Computed values

Compound & Symmetry & Case & Theory & Work function [eV] \\
\hline
Hg$_{8}$In(11$\bar{3}$) slab & #12 & - & r²SCAN+rVV10 & 4.37 \\
La$_{2}$O$_{7}$Pt$_{2}$(211) slab & #227 & - & DFT-r2SCAN & 4.85 \\
AuBPd$_{4}$(31$\bar{2}$) slab & #12 & - & DFT-r2SCAN & 5.04 \\
Ag$_{3}$In$_{2}$(11$\bar{2}$0) slab & #164 & - & DFT-r2SCAN & 4.25 \\
BaGaZn(0001) slab & #187 & - & DFT-r2SCAN & 1.57 \\
Ga$_{3}$Mg$_{2}$Mn(111) slab & #63 & - & DFT-r2SCAN & 3.91 \\
RbTl2Sn2 & I4/mmm & (001) surface & r²SCAN+rVV10 & 3.04 \\
Ta3C2 & P-3m1 & (0001) surface & DFT-r2SCAN & 4.91 \\
Ti$_{2}$Zr(10$\bar{1}$1) slab & #191 & - & DFT-r2SCAN & 3.75 \\
In$_{8}$NiSc$_{2}$(101) slab & #123 & no spin & DFT-r2SCAN & 4.02 \\
Bi$_{3}$La$_{3}$O$_{11}$(111) slab & #201 & - & DFT-r2SCAN & 4.35 \\
CaLaZn10 & Pmmm & (001) surface & DFT-r2SCAN & 3.17 \\
AsSe$_{2}$Y$_{3}$(131) slab & #12 & - & DFT-r2SCAN & 2.59 \\
Au$_{2}$Ca(121) slab & #74 & - & DFT-r2SCAN & 3.54 \\
ZrW2 & Fd-3m & (111) surface & DFT-r2SCAN & 3.00 \\
Li4BaPd2 & P42/mnm & (111) surface & DFT-r2SCAN & 2.50 \\
La$_{6}$PdRh$_{3}$(10$\bar{2}$) slab & #11 & - & DFT-r2SCAN & 2.76 \\
B$_{2}$CoMn$_{2}$(301) slab & #127 & - & DFT-r2SCAN & 4.68 \\
GeSc$_{6}$Se$_{5}$(131) slab & #12 & - & DFT-PBEsol & 3.28 \\
Pb$_{3}$Y$_{5}$(10$\bar{1}$2) slab & #193 & - & DFT-r2SCAN & 3.54 \\
Ta3Sn & Pm-3n & (221) surface & DFT-r2SCAN & 4.05 \\
As$_{2}$Pt$_{2}$Sr(21$\bar{2}$) slab & #14 & - & r²SCAN+rVV10 & 4.03 \\
Rh$_{2}$SiZr(111) slab & #62 & - & DFT-r2SCAN & 4.19 \\
NbSiZr(001) slab & #62 & - & DFT-r2SCAN & 3.84 \\